First-principles data

1. isolated slab with 6 metal-atom layers built from bulk P21/c Hf0.5Zr0.5O2 in the (-111) orientation, alternating Hf/Zr cation planes, unpassivated, 1 Mg_Hf + 1 V_O per 44 Å² surface cell, dopants in the top cation layer: one-shot HSE06 on r2SCAN+rVV10 orbitals and geometries (remark: the same calculation in r2SCAN+rVV10 missed its lab check) segregation energy from the film's middle (negative if favorable) -1.622 eV per Mg
2. RuCl2(CO)3(ads) → RuCl(CO)3(ads) + Cl(ads) on Ru(0001) at a C2H5 precoverage of 3.9 nm⁻², cell cross-section 1.02 nm^2: rev-vdW-DF2 (remark: the saddle has no imaginary mode on a rigid slab; the layer rearranges into a higher form than its reference, and a lower one may exist) Ru-Cl distance in the transition state (breaking bond) 3.40 Å, net Bader charge on the adsorbate in the transition state -1.34 e, zero-point correction to the forward barrier -0.01 eV
3. Ge(001)-(2×1), bare except at the reaction site, reaction PCl2* → PCl* + Cl* (decomposition of an adsorbed fragment; the group's Cl moves to a surface Ge atom that is two bonds from its site, and its P atom bonds to a surface Ge atom that is bonded to its site) at neighbouring atoms of two dimers in one row (Ge-PCl2 and Ge-Cl), periodic surface cell, 2.56 nm²: transition-state theory on HSE06-D3(BJ)//r2SCAN+rVV10 (remark: r2SCAN+rVV10 missed its lab check on barriers; a spin crossing wasn't calculated) log10 of the rate constant of crossing the barrier in s⁻¹ (300 °C) 6.2, log10 of the rate constant of crossing the barrier in s⁻¹ (400 °C) 7.2, log10 of the rate constant of crossing the barrier in s⁻¹ (500 °C) 7.9
4. hydroxylated (101) face of α-cristobalite SiO2 with 4.9 OH nm⁻² present as single silanols, band of the O-H stretch of hydrogen-bonded OH bonded to Si and Ta (one mode per cell) at the reacting site before the step Ta-O-H* + HfCl4 → Ta-O-HfCl3* + HCl (earlier: TaCl5 binds at O-H and loses Cl as HCl, then H2O replaces the grafted group's Cl with OH, releasing HCl (four times)), supercell cross-section 1.6 nm²: DFT (PBEsol) mean length of the stretching bonds 0.994 Å
5. HfO2 (amorphous, 6.7 surface F per nm²), Cl atom (bonded to Mo; one of 2 alike) of intact adsorbed MoO2Cl2, surface concentration Γ = 0.84 nm⁻²: r2SCAN+rVV10 (remark: one small patch, and a learned potential made the glass; the surface is metastable, as it has a lower form; at best metastable, as a reacted form is lower) bond length Cl-Mo 2.26 Å, height above the adsorbate-free surface's top heavy atom 0.6 Å
6. pristine molybdenum (110) substrate, C atom (bonded to 2 H and 2 C; one of 2 alike) of intact adsorbed BuSH, surface concentration Γ = 0.89 nm⁻²: PBEsol ΔSCF on r2SCAN+rVV10 geometries (remark: not checked against measurements; at best metastable, as a reacted form is lower; the hole is probably overscreened in this small cell; a charge-transfer final state, so the main line may lie higher) core-level C 1s binding-energy shift (relative to C bonded to 2 H and 2 C in gaseous BuSH, the lower in binding energy of 2 such, after adding the adsorbate-free surface's work function) -0.87 eV
7. bare Rh(111), band of the in-plane vibration of H bonded to three Rh (the higher in wavenumber of 2 such; one mode per cell) at the reacting site after the step H2O → OH* + H* (H2O dissociates at a bond to H), 1.0 nm² cell: r2SCAN+rVV10 (remark: not checked against measurements; the product may have lower forms) infrared intensity (per cell, field normal to the surface) 0.0 km/mol
8. gas-phase reaction CH2CCHNCH2 → CH2NCHCCH + H: CCSD(T)//PBE0-D3(BJ) (remark: not checked against measurements) reaction enthalpy at 298 K 352.7 kJ/mol
9. clean (0001)-oriented surface of La2O3 in the hexagonal phase, reaction LaCl3(py)* + pyridine(g) → LaCl3(py)2* (py = pyridine) at a top La atom (originally bonded to 6 O), 1.20 nm^2 surface supercell: r2SCAN+rVV10 (remark: not checked against measurements; a state may be metastable) reaction energy of the ligand's uptake -0.22 eV
10. pristine copper (111) substrate, C atom (bonded to H and 2 C) of intact adsorbed 2,2,6,6-tetramethyl-3,5-heptanedione (enol), surface concentration Γ = 0.67 nm⁻²: RPBE ΔSCF on r2SCAN+rVV10 geometries (remark: not checked against measurements) core-level C 1s binding-energy shift (relative to C bonded to H and 2 C in gaseous Hthd, after adding the adsorbate-free surface's work function) -0.76 eV
11. C (space group Fd-3m), Rh on C's site, charge 0, spin 1/2, about C3v symmetry, nucleus: C with 4 C at 1.52 to 1.55 Å, 2.26 Å from the atom with the most spin, mean of 3 alike: DD-PBE0 on HSE06 geometries isotropic ¹³C hyperfine coupling a 38.0 MHz, axial ¹³C hyperfine coupling b (A∥ = a + 2b) 3.07 MHz, net spin on the atom (in its Voronoi cell) 0.028 electrons
12. vacant O site in amorphous InGaZnO4, 168-atom model no. 8: HSE06 + transition-state theory with r2SCAN prefactors (remark: a learned potential made the glass; not checked against measurements; corrected for the glass's own relaxation; a lower path may be missing) log10 of the diffusivity's Arrhenius prefactor in cm²/s (charge +2, 100 to 400 °C) -1.9
13. amorphous In-Ga-Zn oxide (In:Ga:Zn = 2:1:2), O atom (bonded to 3 In and 1 Zn at 2.02 to 2.31 Å), defect-free, quenched sample 6: LAK on r2SCAN geometries (remark: such values missed their lab check; a learned potential made the glass) quadrupole coupling C_Q of ¹⁷O -2.28 MHz
14. HfZrO4 (space group P-1), In on Hf's site, an ordered alloy: DD-RSH-CAM (remark: a further charge may be stable; this method missed its lab check) highest stable charge 1 e
15. bare (10-10) face of beta-Si3N4, intact adsorbed SiH2Cl2, surface concentration Γ = 0.76 nm⁻²: r2SCAN on r2SCAN+rVV10 geometries (remark: at best metastable, as a reacted form is lower) shift of the vacuum level by the adsorbate (relative to the adsorbate-free surface) -0.58 eV
16. corundum (aluminium oxide), complex of La substituting for Al and interstitial O, charge -1, spin 1/2, about C1 symmetry, nucleus: O with 4 Al at 1.82 to 2.02 Å, 3.9 Å from the atom with the most spin: r2SCAN on HSE06 geometries (remark: this charge is never the stable one) quadrupole coupling eQVzz/h of ¹⁷O 2.08 MHz, net spin on the atom (in its Voronoi cell) 0.026 electrons